When the etch step (*O)3SiBr + HCl(g) → (*O)2SiBrCl + *OH (HCl breaking the Si-O back bond) on OH-terminated SiO2(101) (α-cristobalite, single silanols, 4.9 OH nm⁻²) (supercell cross-section 1.63 nm²) is calculated with r2SCAN+rVV10, the Si-Cl distance at the transition state (a bond that the reaction forms) is 2.25 Å, the O-H distance at the transition state (a bond that the reaction forms) is 0.98 Å, the Cl-H distance at the transition state (a bond that the reaction breaks) is 2.12 Å and the Si-O distance at the transition state (a bond that the reaction breaks) is 1.90 Å. When the etch step (*Si)2(*SiF)Si• + CH3Cl(g) → (*Si)2(*SiF)SiCl + CH3(g) (the dangling bond taking Cl from CH3Cl) on Si(100)-(2×1), with one F on each dimer atom (1.18 nm² cell) is calculated with r2SCAN+rVV10, the Si-Cl distance at the transition state (a bond that the reaction forms) is 2.33 Å, the Cl-C distance at the transition state (a bond that the reaction breaks) is 2.06 Å and the lower bound on the transition state's imaginary frequency is 335 cm-1.